K2MoF6 in P-3m1 | r²SCAN+U | formation energy: -2.99 eV per atom
PPtZr in P-6m2, #187 | r²SCAN | formation energy: -1.22 eV per atom
P3Pt2Sr3 in Cmcm, #63 | r²SCAN | formation energy: -1.19 eV per atom
CuInSe2 in I-42m, #121 | r²SCAN+rVV10 | formation energy: -0.44 eV per atom [experiment: CuInSe2 (I-42d): formation enthalpy = -200 kJ/mol]